Simulation summary

| Compound | Space group | System | Method | Remark | net spin magnetization integrated over the cell [μ_B] | Largest single-site spin moment (m_max) [μ_B] |
|---|---|---|---|---|---|---|
| Sc2InN3 | P-3m1 | neutral In vacancy, 48-atom cell | r²SCAN+rVV10 | doubtful: the moment doesn't fit the electron count, so bands are partly filled on this k-mesh | 1.998 | 0.222 |
| Li2 O6 P1 Ta1 | No. 146 | substitutional W on the P site, 1 out of 4 | revTPSS | doubtful | 0.333 | 0.181 |